When Sr2SiO4 (I4/mmm) is calculated with vdW-DF-C09, the single-crystal elastic constant C13 is 87.17 GPa, the single-crystal elastic constant C33 is 263.3 GPa, the single-crystal elastic constant C44 is 73.83 GPa, the VRH Poisson's ratio is 0.243, the longitudinal sound speed in the polycrystalline material is 6.972 km/s and the shear sound speed (polycrystalline) is 4.063 km/s.
When AgTaO$_3$ (C2/m) (at 6 GPa) is calculated with r²SCAN, the distance from tantalum to the furthest atom in its first coordination sphere is 2.193 Å and the relative volume variation is -5.293 %.